Computed values

CaTiO$_{3}$ (perovskite, 8 f.u. cell, 1 Pb in place of Ca), stress-relaxed, space-group Pm, pseudocubic cell edges a ≤ b ≤ c by DFT (LDA) (remark: not checked against measurements) -> cell length a 3.777 Å, unit-cell dimension b 3.785 Å, length of lattice vector c 3.794 Å, V/Z 54.23 Å³
diffusion of the pair of substitutional Cl and a vacancy on Si sites in bulk C11b WSi2 by RPBE (remark: not checked against measurements) -> activation barrier for migration 1.36 eV
intermediate IM2 in the W-O bond-breaking reaction of H$_{2}$PO$_{4}$⁻(aq) with the WO$_{3}$ model cluster WO$_{2}$(OH)-OWO$_{2}$OH, 3 further explicit waters, etchant at 1 mol/L, a path on which the metal first binds the new group; at this point: with the bond whole and a new group other than water on the metal by B3LYP-D4/C-PCM -> W(central)–O(leaving) bond length 1.882 Å
cubic BaF$_{2}$ (Fm$\bar{3}$m, No. 225), cubic fluorite, shear plane (111), shear direction [11$\bar{2}$], all other σ$_{ij}$ = 0 by DFT (r2SCAN) (remark: past the peak, where the crystal may have given way; past the first instability in r2SCAN) -> shear stress based on instantaneous area at a shear strain γ of 35.9% 6.48 GPa
orthorhombic Si$_{2}$N$_{2}$O (Cmc2$_{1}$, No. 36), Bi-on-Si substitution (BiSi), ground-state configuration in each charge state by DD-r²SCAN (remark: the supercell may bias an open shell's anisotropy; not checked against measurements) -> dE_f/dε for biaxial strain in the (001) plane, tension positive, q = 0 -240 meV/%, formation energy change per unit tensile strain under [100] uniaxial stress, defect charge 0 -146 meV/%
all-amorphous HfO$_{2}$-on-SiO$_{2}$ stack, Hf atom (bonded to 2 H at 1.88 to 1.92 Å and 5 O at 2.01 to 2.33 Å; bonded to the added H; 1.4 Å into the amorphous HfO2 from the interface) at an O vacancy with added 2 H (charge -2; 1.1 Å into the amorphous HfO2 from the interface) in a stack by r²SCAN ΔSCF on HSE06 geometries (remark: atoms' shifts narrowly missed their lab check; one small model of the interface; the frozen core made Hf's shifts 21% too large in test molecules) -> XPS binding-energy shift of Hf 4f from the same atom's defect-free value -1.47 eV
In-Ga-Zn oxide (amorphous, 2:1:3 metal atomic ratio), Zn atom (bonded to 4 O; 3.81 Å from the defect) at an O vacancy holding one H (charge -1; as H on metal; the missing O was bonded to 1 In and 2 Zn; nearest metals Zn at 1.2 Å, In at 1.8 Å, Zn at 2.0 Å, Zn at 3.2 Å and Zn at 3.3 Å) by DFT (r2SCAN) (remark: not checked against measurements; a learned potential made the glass; it may ionize in a larger cell; metals trap two of the electrons, and in HSE06 such forms are almost never as stable as charge +1; without the cell's charged background, about 0.2 eV higher per unit of positive charge; with the core hole its sign may differ) -> Zn 1s XPS binding energy shift (initial-state approximation) referenced to the mean of all Zn sites in the defect-free film -0.41 eV, ΔE$_{B}$(Zn 1s, initial state) with respect to the same site in the defect-free cell 0.00 eV
tetragonal ordered In$_{0.5}$Al$_{0.5}$P (P$\bar{4}$m2, No. 115), Zr-on-Al substitution (ZrAl) by DFT (r2SCAN) -> nearest-neighbour Zr–P distance, charge state 0 2.54 Å, off-center distance of the Zr dopant, charge state 0 0.01 Å, nearest-neighbour Zr–P distance, charge state -1 2.56 Å, off-center distance of the Zr dopant, charge state -1 0.02 Å
bare a-Al$_{2}$O$_{3}$, Cl atom (bonded to Si, and to Al of the surface) of intact adsorbed SiH2Cl2, surface coverage 0.90 nm⁻² by PBEsol ΔSCF on r²SCAN+rVV10 geometries (remark: not checked against measurements; one small patch, and a learned potential made the glass; at best metastable, as a reacted form is lower) -> chemical shift ΔE$_{b}$ of the chlorine 2p3/2 binding energy relative to chlorine bonded to silicon in SiH$_{2}$Cl$_{2}$ vapour 0.26 eV
amorphous In2O3, In atom (with a share of the trapped electrons; neighbours O at 2.12, 2.15 and 2.22 Å; nearest metal In at 2.82 Å; 1.8 Å from the defect) at an O vacancy with one H 2.6 Å away (charge -1; as H on metal; the missing O was bonded to 4 In; the metals nearest to the vacant site are In at 1.8 Å, In at 2.1 Å, In at 2.3 Å, In at 3.0 Å and In at 3.9 Å) by r²SCAN ΔSCF (remark: not checked against measurements; a learned potential made the glass; it may ionize in a larger cell; metals trap two of the electrons, and in HSE06 such forms are almost never as stable as charge +1; without the cell's charged background, about 0.2 eV higher per unit of positive charge) -> XPS chemical shift ΔE$_{b}$ of the In 3d level relative to its mean in the defect-free film -0.22 eV
amorphous Ga-Zn oxide (Ga:Zn = 1:5), Zn atom (bonded to 4 O; 3.69 Å from the defect) at interstitial H (charge +1; as a hydroxyl; nearest metals Zn at 2.4 Å, Zn at 2.5 Å, Zn at 2.6 Å, Zn at 2.6 Å and Ga at 2.8 Å) by DFT (r2SCAN) (remark: such values missed their lab check; a learned potential made the glass) -> ⁶⁷Zn NMR quadrupolar coupling parameter C_Q 16.8 MHz, quadrupole asymmetry parameter η 0.39
beta-Si$_{3}$N$_{4}$ (P6$_{3}$/m, No. 176), vacancy-Hf pair (VN–HfSi), ground-state configuration in each charge state by DD-r²SCAN (remark: the supercell may bias an open shell's anisotropy; not checked against measurements) -> dE_f/dε for biaxial strain in the (001) plane, tension positive, q = 0 -173 meV/%, strain derivative of the defect formation energy for uniaxial stress along [100] (tensile strain positive), charge state 0, minimum over defect orientations -65 meV/%, dE_f/dε for uniaxial stress ∥ [100] (ε > 0 in tension, q = 0, max. over orientations) -32 meV/%
GaN, Mn-Ge pair (MnGa–GeGa), μ$_{tot}$(q = +2) = 3 μB, μ$_{tot}$(q = +1) = 4 μB by DD-r²SCAN (remark: the pair isn't bound at some charges; such values missed their lab check) -> emission linewidth at 0 K for electron capture by the +2 charge state 0.50 eV
monoclinic HfO$_{2}$ (P2$_{1}$/c, No. 14), W-C pair (WHf–CO), charge +1, spin 1/2, on the O site with 4 Hf at a mean 2.20 Å, about C1 symmetry, nucleus: O with 3 Hf at 2.15 to 2.29 Å and 1 W at 2.25 Å, 2.56 Å from the atom with the most spin by hybrid DFT (HSE06) (remark: this charge is never the stable one) -> smallest-magnitude principal value of the ¹⁷O hyperfine tensor -12.0 MHz, ¹⁷O principal hyperfine coupling constant (middle by magnitude) -12.7 MHz, largest-magnitude principal value of the ¹⁷O hyperfine tensor -28.5 MHz, core spin-polarisation contribution to A$_{iso}$(¹⁷O) 4.03 MHz
AlN, Hg-on-Al substitution (HgAl), charge 0, spin 1/2, about C3v symmetry, nucleus: N with 3 Al at 1.89 Å and 1 Hg at 2.27 Å, with the most spin by DD-PBE0 on HSE06 geometries -> ¹⁴N isotropic hyperfine coupling constant 15.6 MHz, ¹⁴N anisotropic hyperfine constant b (A∥ = a + 2b) 26.7 MHz, ¹⁴N NQCC 5.33 MHz, local spin population from Voronoi analysis 0.539 electrons
outward migration of atomic fluorine at the aluminum-terminated (100) surface of RuAl, weakest-bound of 4 F adatoms per supercell (5.6 atoms/nm²), from its preferred site 2.15 to 4.3 Å below the surface to its preferred subsurface site in the top 2.15 Å, others still adsorbed by RPBE on rescaled rev-vdW-DF2 geometries (remark: not checked against measurements; the shallow and deep sites lie at nearly one depth; the saddle leads to a state with another adatom moved; not the effective barrier, as the route passes a lower minimum that would trap the atom) -> transition-state energy relative to the initial state, excluding zero-point energy 0.17 eV
amorphous GaZnO_x (Ga/Zn = 5/1), O atom (bonded to 2 Ga and 1 Zn; 2.74 Å from the defect) at an O vacancy holding two H (charge 0; as two H on metals; the missing O was bonded to 3 Ga; nearest metals Ga at 1.7 Å, Ga at 1.9 Å, Ga at 2.0 Å, Ga at 3.2 Å and Zn at 3.2 Å) by DFT (r2SCAN) (remark: such values missed their lab check; a learned potential made the glass; includes a lasting rearrangement of the glass) -> ¹⁷O quadrupole coupling C_Q (eQV_zz/h) 6.58 MHz, quadrupole asymmetry parameter η 0.39
Si–Si scission by HF(aq) in SiH$_{3}$-SiH$_{3}$ (Si cluster model), 2 added explicit waters, c(etchant) = 1 mol/L, along the associative path by ωB97M-V/SMD//B3LYP-D4 (remark: this method missed its lab check) -> relative Gibbs energy of the pre-reactive complex (25 °C, separated reactants as zero) 29.1 kJ/mol, ΔG(separated reactants → TS1) for Si-F formation with 2 H transfers at 25 °C 114.3 kJ/mol, free energy of the adduct intermediate relative to the isolated reactants at 25 °C 109.1 kJ/mol, relative Gibbs free energy of transition state 2 at 25 °C (Si–Si bond cleavage and H transfer, separated reactants taken as zero) 114.6 kJ/mol, relative free energy of the product complex (PC) at 25 °C, with the sum of the isolated reactants set to zero -67.8 kJ/mol
indium incorporated at one Sc lattice site 4.8 Å beneath the ScSi(010) surface (Sc-terminated), cell axes ordered c < a < b by rev-vdW-DF2 (remark: this method missed its lab check on pure metals) -> substitutional incorporation energy (In source: gaseous InH$_{3}$ minus 3/2 H$_{2}$, Sc sink: crystalline Sc) 0.72 eV
polar o-phase (Pca21) Hf$_{0.5}$Zr$_{0.5}$O$_{2}$ (101) film with 8 layers of metal ions and vacuum on both sides, 3 NH$_{3}$ adsorbed for every 37 Å² of each face, alternately stacked Hf and Zr planes, polar direction parallel to c by r²SCAN on r²SCAN+rVV10 geometries (remark: not checked against measurements; includes the effect of the field from its faces' net charge; it may have no barrier to the lower form; only metastable) -> surface excess energy per unit area relative to the parent crystal and gaseous NH$_{3}$ at 0 K, averaged over both sides 0.611 J/m^2, relative energy (references: bulk monoclinic P21/c and free NH$_{3}$, 0 K) 230.0 meV per cation
amorphous InGaO_x (In/Ga = 1/5), O atom (neighbours Ga at 1.86 Å (which has 4 O), Ga at 1.93 Å (5 O), In at 2.06 Å (5 O); 3.76 Å from the defect) at an O vacancy (charge 0; the missing O was bonded to 3 Ga; nearest metals Ga at 1.5 Å, Ga at 1.6 Å, Ga at 2.3 Å, In at 3.5 Å and Ga at 3.7 Å) by LAK ΔSCF on r²SCAN geometries (remark: not checked against measurements; a learned potential made the glass) -> XPS chemical shift ΔE$_{b}$ of the O 1s level relative to its mean in the defect-free film -0.27 eV
H$_{3}$O⁺-assisted hydrolysis of Si(OSiH$_{3}$)F$_{2}$–OSiH$_{3}$ (a cluster mimicking SiO$_{2}$) at the Si–O bond in water, 6 added explicit waters, c(etchant) = 1 mol/L, along the associative path by PBE0-D3(BJ)/SMD//B3LYP-D4 (remark: this method missed its lab check; probably too high, as the hydronium must stay beside the bond) -> relative Gibbs energy of the pre-reactive complex (25 °C, separated reactants as zero) 34.7 kJ/mol, first transition-state free energy referenced to the reactants at infinite separation (silicon–oxygen bond formation, 25 °C) 62.7 kJ/mol, ΔG for forming the first intermediate, an adduct, from the separate reactants at 25 °C 45.7 kJ/mol, relative Gibbs energy of TS2 (hydrogen transfer, 25 °C, separated reactants as zero) 49.9 kJ/mol, Gibbs free energy of the second intermediate (adduct) relative to the separated reactants at 25 °C 46.9 kJ/mol, ΔG(TS3, H transfer) vs. separated reactants at 25 °C 56.2 kJ/mol
alpha-cristobalite SiO$_{2}$ (101) surface carrying 4.9 × 10¹⁴ single silanols/cm², band of the antisymmetric C-H stretch of CH3 bonded to N (mixed with the symmetric C-H stretch of CH3 bonded to C; 2 modes per cell) at the reacting site before the step O-Hf(NEtMe)(OH)2* + H2O → O-Hf(OH)3* + HNEtMe (earlier: Hf(NEtMe)4 binds at O-H and loses NEtMe as HNEtMe, then H2O replaces the grafted group's NEtMe with OH, releasing HNEtMe (twice)), 1.6 nm² supercell by DFT-PBEsol (remark: such values missed their lab check in r2SCAN+rVV10) -> harmonic vibrational frequency (intensity-weighted average) 2965 cm-1
amorphous InGaZnO4 with 6.9 OH per nm², band of the torsion of OH bonded to Ga (one mode per cell) at the reacting site before the step O-H* + Si2Cl6 → O-Si(SiCl3)Cl2* + HCl (SiCl3 = trichlorosilyl), 1.2 nm² cell by r²SCAN+rVV10 (remark: such values missed their lab check in r2SCAN+rVV10; one small patch, and a learned potential made the glass) -> band position (harmonic approximation) 521 cm-1, harmonic wavenumber after deuteration (H → D) 376 cm-1
aqueous-phase reaction between S(O)$_{2}$(OH)(OOH) and Si(OH)$_{3}$(GeH$_{3}$) forming H$_{2}$SO$_{4}$ and Si(OH)$_{3}$(OGeH$_{3}$), un-ionized molecules at 1 M in pure water, without explicit solvation by ωB97M-V/C-PCM//B3LYP-D4 (remark: checked against only a few measurements) -> free-energy change ΔG from reactants to products at 25 °C -488.3 kJ/mol
aqueous cleavage of the Si-C bond of Si(OH)3-CH2SiH3 (a cluster model of SiC or SiCO) by HF with H3O⁺, +3 explicit H2O, [etchant] = 1 mol/L, preassociated, dissociative by LC-ωPBE-D3(BJ)/SMD//B3LYP-D4 (remark: this method missed its lab check) -> relative Gibbs energy of the pre-reactive complex (25 °C, separated reactants as zero) 20.2 kJ/mol
product complex of the gas-phase ligand exchange Rh(CH2CHCH2)3 + Al(N(CH3)2)3 → Rh(CH2CHCH2)2(N(CH3)2) + Al(CH2CHCH2)(N(CH3)2)2, spin singlet by ωB97X-D3(BJ) -> rhodium–carbon distance for the bond that the reaction cleaves 4.06 Å, MBO(Rh–C) for the bond broken during the reaction 0.00, aluminum–nitrogen distance for the bond that the reaction cleaves 1.91 Å, MBO(Al–N) for the bond broken during the reaction 0.69, Rh–N separation for the bond created by the reaction 2.21 Å, Mayer bond order (MBO) of the Rh–N bond created during the reaction 0.36
Si, Te-Ge pair (TeSi–GeSi), μ$_{tot}$(q = +2) = 0 μB, μ$_{tot}$(q = +1) = 1 μB by DD-r²SCAN (remark: such values missed their lab check) -> relaxation energy in charge state +2, from the equilibrium geometry of charge state +1 0.03 eV, Huang–Rhys factor S for relaxation in charge state +2 from the geometry of charge state +1 0.89, effective phonon energy ħΩ in charge state +2, along the +2/+1 configuration coordinate 34 meV, relaxation energy in charge state +1, from the equilibrium geometry of charge state +2 0.03 eV, Huang–Rhys factor S for relaxation in charge state +1 from the geometry of charge state +2 0.87, effective phonon energy ħΩ in charge state +1, along the +2/+1 configuration coordinate 32 meV
amorphous InGaO_x (In/Ga = 1/1), O atom (bonded to 3 In; to 3 In and 1 Ga without the defect; 2.26 Å from the defect) at an O vacancy with one H 3.2 Å away (charge -1; as H on metal; the missing O was bonded to 3 In and 1 Ga; the metals nearest to the vacant site are Ga at 1.7 Å, In at 1.8 Å, In at 2.5 Å, Ga at 3.6 Å and Ga at 3.7 Å) by DFT (r2SCAN) (remark: such values missed their lab check; a learned potential made the glass; metals trap two of the electrons, and in HSE06 such forms are almost never as stable as charge +1) -> ¹⁷O quadrupole coupling C_Q (eQV_zz/h) 3.96 MHz, quadrupole asymmetry parameter η 0.15
reaction Rh(C2H4)2(Cp)* → Rh(C2H4)(Cp)* + C2H4* on Rh(111) precovered with 7.6 CO per nm², 1.57 nm² surface supercell by optB88-vdW//rev-vdW-DF2 (remark: the same calculation in rev-vdW-DF2 missed its lab check on clean surfaces' barriers) -> activation barrier relative to the adsorbed reactant 2.17 eV, transition-state destabilization relative to the clean surface, both energies referenced to the gas (positive = less stable) -0.12 eV
stibnite Sb$_{2}$S$_{3}$ (Pnma, No. 62), Mo-on-Sb substitution (MoSb), 4c Wyckoff site, 5 S neighbors, mean distance 2.70 Å by r²SCAN+rVV10 with HSE06 band edges (remark: less sure for a partly filled d or f shell; a charge may not be stable) -> triple donor level (3+/2+) above E$_{v}$ 0.51 eV, triple donor level (3+/2+) below E$_{c}$ 1.32 eV, double donor level (2+/1+) above E$_{v}$ 0.71 eV, double donor level (2+/1+) below E$_{c}$ 1.11 eV, donor level (1+/0) above E$_{v}$ 0.75 eV, donor level (1+/0) below E$_{c}$ 1.08 eV
adsorbate-free Ir(111), C atom (bonded to 3 H and N) of intact adsorbed HNEtMe, surface coverage 0.98 nm⁻² by RPBE ΔSCF on r²SCAN+rVV10 geometries (remark: not checked against measurements) -> core-level C 1s binding-energy shift (relative to C bonded to 3 H and N in gaseous HNEtMe, after adding the adsorbate-free surface's work function) -0.51 eV